Simulation summary

| Crystal | Symmetry | Method | Remark | Result |
|---|---|---|---|---|
| Zr₅Sb₃As | P6₃/mcm | DFT-r2SCAN | - | colour parameter L* 75; color coordinate a* 5; CIE b* 7; CIE 1976 a,b chroma 9 |
| MgZr₂Sn | P4/mmm | DFT-r2SCAN | - | worst-axis ρ_0λ 13.1 ×10⁻¹⁶ Ω m² |
| InGa₄S₇ | Pmn2₁ | r²SCAN+rVV10 | - | elastic stiffness C11 55.0 GPa; elastic stiffness C12 19.0 GPa; elastic stiffness C13 8.4 GPa; elastic stiffness C22 56.4 GPa; elastic stiffness C23 5.1 GPa; elastic stiffness C33 72.5 GPa |
| Sc₃Au₄Al₇ | C2/m | DFT-r2SCAN | metallic, and in good metals electrons carry most of the heat | K/μ 2.10; compressional wave velocity 5.01 km/s; transverse wave speed c_T 2.71 km/s; average sound velocity 3.02 km/s; T_Debye 345 K; minimum phonon thermal conductivity 0.85 W/(m K) |